DFT results

When W on C's site in 3C-SiC (space group F-43m) (charge +4, W relaxed off the site, like an interstitial beside a vacancy) is calculated with r²SCAN, the distance r(W–C) to the 3 nearest C atoms adjacent to W or to its site before relaxation is 2.06 Å, the W–C bond-stretching force constant k (3 closest C among the neighbours of W and of its original site) is 13.4 eV/Å², the distance r(W–Si) to the 3 nearest Si atoms adjacent to W or to its site before relaxation is 2.33 Å, the W–Si bond-stretching force constant k (3 closest Si among the neighbours of W and of its original site) is 16.9 eV/Å², the d(W–Si) for the 4th closest Si atom among the neighbours of W and of its initial site is 3.42 Å and the W–Si stretching force constant for the 4th nearest Si among the neighbors of W and of its initial site is -2.2 eV/Å².